An O atom (bonded to 4 In; 2.50 Å from the defect) at an O vacancy (charge +2; the missing O was bonded to 4 In; nearest metals In at 2.1 Å, In at 2.2 Å, In at 2.5 Å, In at 2.7 Å and In at 3.0 Å) in a-InGaZnO (In:Ga:Zn = 10:1:1) was studied in r2SCAN meta-GGA (remark: such values missed their lab check; a learned potential made the glass; includes a lasting rearrangement of the glass), where its ¹⁷O NMR quadrupolar coupling parameter C_Q equals -0.99 MHz and its quadrupolar asymmetry equals 0.84.